Calculated properties

formula & symmetry & case & theory & remark & VBM depth below vacuum [eV] \\
\hline
CaCu2O4 & I41/a & (101) surface, ending in half a plane of Cu over Ca, from the bulk band edges & HSE06 & - & 6.15 \\
InMoO$_4$(01-12) surface & No. 164 & terminated by 2 O over O, from the bulk band edges & r²SCAN+U & - & 6.90 \\
HgCd$_2$SeS$_2$(100) surface & No. 36 & terminated by HgSe over CdS, from the bulk band edges & HSE06 & - & 6.27 \\
BaLaAgS$_3$(011) surface & No. 63 & terminated by Ag over S, from the bulk band edges & r²SCAN+rVV10 & - & 5.73 \\
BaTb$_2$S$_4$(001) surface & No. 62 & terminated by S over BaS, from the bulk band edges & r²SCAN+rVV10 & 4f levels left out & 5.87 \\
Co$_3$(BO$_3$)$_2$ kotoite(010) surface & - & terminated by O over a half layer of B, 2 O and 3 Co, from the bulk band edges & r²SCAN+U & - & 8.04 \\
orthorhombic AlScSr2Se5 & Cmc21 & (100) facet, top layer half a plane of AlScSr2Se5, then AlScSr2Se5, from the bulk band edges & HSE06 & - & 5.43 \\
Ag2SiTe3 & Cc & (11-1) surface, ending in Ag over Ag and Te, from the bulk band edges & HSE06 & - & 5.44 \\
NaCuF$_3$(111) surface & No. 14 & terminated by 2 F over F, from the bulk band edges & HSE06 & - & 8.07 \\
MoSe$_2$(0001) surface & No. 187 & terminated by Se over Mo, from the bulk band edges & HSE06 & - & 5.64 \\
Li$_5$NBr$_2$(011) surface & No. 71 & terminated by LiBr over Li, from the bulk band edges & HSE06 & - & 4.60 \\
CuBSeS(110) surface & No. 24 & terminated by S over CuB, from the bulk band edges & r2SCAN & - & 5.19 \\
YNb3S6 & P63/mcm & (10-11) surface, ending in S over S, Nb and S, from the bulk band edges & HSE06 & - & 4.82 \\
Zr(SeO$_3$)$_2$(001) surface & No. 14 & terminated by Se (out of SeO) over O, O (out of SeO), O, Zr, O, SeO, O, O, SeO and O, from the bulk band edges & r2SCAN & - & 6.89 \\
W(PO4)F & C2/c & (11-1) surface, ending in O over P, from the bulk band edges & HSE06 & - & 9.17 \\
AlVMoO$_7$(410) surface & No. 62 & terminated by O over O and 2 O, from the bulk band edges & r2SCAN & - & 8.25 \\